| crystal | symmetry | functional | remark | highest optical phonon frequency at Γ [1/cm] |
|---|---|---|---|---|
| Al5AuMoTi | Pmm2 | PET-MAD-S 1.6 (machine-learned potential) | without LO-TO splitting | 379 |